Calculated properties

Crystal	Case	Theory	Remark	Result
low-density a-InGaZnO<sub>4</sub> (ρ = 5.53 g/cm³)	Ga atom (bonded to 4 O; 2.37 Å from the defect) at interstitial H (charge -1; as a hydroxyl; nearest metals Ga at 2.4 Å, Ga at 2.5 Å, Zn at 2.5 Å, Zn at 2.7 Å and In at 2.9 Å)	LAK on r2SCAN geometries	such values missed their lab check; a learned potential made the glass; metals trap two of the electrons, and in HSE06 such forms are almost never as stable as charge +1; includes a lasting rearrangement of the glass	⁷¹Ga quadrupole coupling constant (C_Q) -16.6 MHz
methylated a-SiO<sub>2</sub> (SiOCH model) with 2.8 Si-CH<sub>3</sub> and 1.4 OH per nm²	reaction O-H* + SiH2I2 → O-SiH2I* + HI at a full inhibitor layer of (dimethylamino)trimethylsilane (bound by SiMe3(NMe2) + H* → SiC3H9* + C2H7N; 0.7 per nm²), 1.45 nm² supercell, gas pressure 10 Pa	transition-state theory on HSE06-D3(BJ)//r2SCAN+rVV10	not checked against measurements; one patch of a glass that a learned potential made; the slab may have a lower form; with estimated vibrations	log10 of the site-normalized net reaction rate in s⁻¹ at 250 °C, with competing channels neglected -8.3; log10 of the site-normalized net reaction rate in s⁻¹ at 400 °C, with competing channels neglected -6.6; log10 of the site-normalized net reaction rate in s⁻¹ at 550 °C, with competing channels neglected -5.6